{"formula": "wurtzite zinc monosulfide", "case": "+2% (10-10) biaxial strain, out-of-plane dimension fixed", "xc": "Stillinger-Weber (force field)", "strain energy per atom [meV atom⁻¹]": 7.593, "mean in-plane stress (negative in compression) [GPa]": 2.928}
{"formula": "tetragonal AgLaSi", "sg": "I4_1md", "case": "biaxially strained by +2.4% in the (001) plane", "xc": "HSE06 hybrid DFT", "density of electronic states g(E) within roughly 0.2 eV on either side of the Fermi level [states/eV per atom]": 0.566, "strain energy per atom [meV atom⁻¹]": 11.41, "mean in-plane stress (negative in compression) [GPa]": 2.786}
{"formula": "YSc3Al2N6", "sg": "P2/m", "xc": "SevenNet-0+D3(BJ) (machine-learned potential)", "remark": "without LO-TO splitting", "ω_max(Γ) [cm⁻¹]": 765}
{"formula": "hexagonal In2MgP2", "sg": "P6_3/mmc", "xc": "r2SCAN meta-GGA", "density of electronic states g(E) within roughly 0.2 eV on either side of the Fermi level [states/eV per atom]": 0.035}
{"formula": "hexagonal Cu2K2SeTe", "sg": "P-6m2", "xc": "GGA-PBEsol", "remark": "without LO-TO splitting", "ω_max(Γ) [cm⁻¹]": 223}
{"formula": "tetragonal diiron carbide", "sg": "I4/mcm", "xc": "GGA-PBEsol", "remark": "without LO-TO splitting", "ω_max(Γ) [cm⁻¹]": 473}
{"formula": "monoclinic AlGa3N3P", "sg": "Pm", "case": "under uniaxial strain of -1.6% in the [100] direction", "xc": "HSE06 hybrid DFT", "computed lowest direct bandgap [eV]": 0.831, "strain energy per atom [meV atom⁻¹]": 3.102, "uniaxial stress (tension positive) [GPa]": -4.725}
{"formula": "rhombohedral AlCd2In3O8", "sg": "R-3m", "xc": "GGA-PBEsol", "remark": "doubtful", "average ε_∞": 4.762, "zero-frequency electronic refractive index (directional average)": 2.182}
{"formula": "cubic AlCu4Ta", "sg": "F-43m", "xc": "GGA-PBEsol", "formation enthalpy [eV/atom]": 0.04}
{"formula": "AgAlSiTe4", "sg": "I-4", "xc": "PET-MAD-S 1.6+D3(BJ) (machine-learned potential)", "polycrystalline shear modulus in the Voigt-Reuss-Hill approximation [GPa]": 18.19, "Young's modulus (Voigt–Reuss–Hill average) [GPa]": 46.23, "elastic tensor component C11 [GPa]": 47.34, "elastic tensor component C12 [GPa]": 23.12, "elastic tensor component C13 [GPa]": 28.00, "elastic tensor component C33 [GPa]": 50.38}
{"formula": "tetragonal ordered BeSe0.4Te0.6", "sg": "I-4m2", "case": "P = 6 GPa", "xc": "GGA-PBEsol", "remark": "without LO-TO splitting", "ω_max(Γ) [cm⁻¹]": 612}
{"formula": "cubic Mn7Pd", "sg": "Im-3m", "xc": "PET-OMat-S (machine-learned potential)", "volume [Å³/atom]": 13.3}
{"formula": "Ti2S3Se", "sg": "C2/m", "case": "on the lattice of Zr2S3Se", "xc": "GW (G0W0@PBEsol)", "computed lowest direct bandgap [eV]": 1.401}
{"formula": "trigonal Al2Ga3InN6", "sg": "P3m1", "xc": "GGA-PBEsol", "compression modulus [GPa]": 180}
{"formula": "triclinic Bi2O8SSb4", "sg": "P-1", "xc": "r2SCAN+D4", "formation enthalpy [eV/atom]": -1.26}
{"formula": "rhombohedral NaPt2Se3", "sg": "R-3m", "xc": "PET-OMAD-S (machine-learned potential)", "formation enthalpy [eV/atom]": -0.55}
{"formula": "orthorhombic Nb2Pd", "sg": "Fmmm", "case": "biaxially strained by -0.5% in the (100) plane", "xc": "r2SCAN meta-GGA", "remark": "without LO-TO splitting", "ω_max(Γ) [cm⁻¹]": 232}
{"formula": "Ga3BP4", "sg": "R3m", "xc": "GFN1-xTB (tight binding)", "lowest optical phonon frequency at Γ (imaginary shown as negative) [cm⁻¹]": 59.88}
{"formula": "trigonal HfSeTe", "sg": "P3m1", "xc": "HSE06 hybrid DFT", "computed lowest direct bandgap [eV]": 1.317}
{"formula": "C15 TaV2", "xc": "PET-OMAD-S (machine-learned potential)", "remark": "without LO-TO splitting", "ω_max(Γ) [cm⁻¹]": 388}
{"formula": "trigonal As3B2Ga4Sb3", "sg": "P3m1", "case": "+1.5% (0001) biaxial strain, out-of-plane dimension fixed", "xc": "HSE06 hybrid DFT", "strain energy per atom [meV atom⁻¹]": 4.865, "mean in-plane stress (negative in compression) [GPa]": 2.217}
{"formula": "FeGa3", "sg": "P42/mnm", "xc": "B3LYP", "computed band-gap energy [eV]": 1.55}
{"formula": "tetragonal Bi2BrLaO4", "sg": "P4/mmm", "case": "under uniaxial strain of +0.8% in the [100] direction", "xc": "GGA-PBEsol", "remark": "without LO-TO splitting", "ω_max(Γ) [cm⁻¹]": 497}
{"formula": "CoMnO3", "sg": "R3", "xc": "GGA-PBEsol", "lowest optical phonon frequency at Γ (imaginary shown as negative) [cm⁻¹]": 235.2}
{"formula": "monoclinic Al3As2InP2", "sg": "Cm", "xc": "HSE06 hybrid DFT", "remark": "doubtful: it includes the strain energy of another functional's geometry", "formation enthalpy [eV/atom]": -0.59}
{"formula": "orthorhombic PbS2Se2Sn3", "sg": "Cmmm", "xc": "r2SCAN meta-GGA", "remark": "doubtful: the cell and its end members may not have kept one structure", "PbSn3Se4–PbSn3S4 mixing energy (Cmmm endmembers as reference) [meV atom⁻¹]": 16.82}
{"formula": "Ca2SSe", "sg": "P4/mmm", "case": "+1.5% biaxial strain in the (001) plane, other dimensions held", "xc": "r2SCAN meta-GGA", "strain energy per atom [meV atom⁻¹]": 4.556, "mean in-plane stress (negative in compression) [GPa]": 2.004}
{"formula": "tetragonal As2ILaO4", "sg": "P4/mmm", "xc": "r2SCAN-L", "computed band-gap energy [eV]": 0.00}
{"formula": "tetragonal PSiW2", "sg": "P4mm", "xc": "HSEsol", "density of electronic states g(E) within roughly 0.2 eV on either side of the Fermi level [states/eV per atom]": 0.232, "average v_F [10⁵ m/s]": 7.250, "polycrystalline shear modulus in the Voigt-Reuss-Hill approximation [GPa]": 200.6, "Young's modulus (Voigt–Reuss–Hill average) [GPa]": 483.6, "elastic tensor component C11 [GPa]": 481.8, "elastic tensor component C12 [GPa]": 188.8}
{"formula": "trigonal GaLa3Mg2", "sg": "P-3m1", "case": "at the lattice parameters of La3In2Ga", "xc": "GGA-PBEsol", "mean NN distance [Å]": 3.284, "mean distance between the magnesium site and the 14 closest atoms [Å]": 3.539}
{"formula": "hexagonal Al3IrNiRhZr3", "sg": "P-6", "xc": "GGA-PBEsol", "density of electronic states g(E) within roughly 0.2 eV on either side of the Fermi level [states/eV per atom]": 0.476}
{"formula": "CoCuAl2", "sg": "Cmme", "xc": "PET-OMat-S (machine-learned potential)", "lowest optical phonon frequency at Γ (imaginary shown as negative) [cm⁻¹]": 108.3}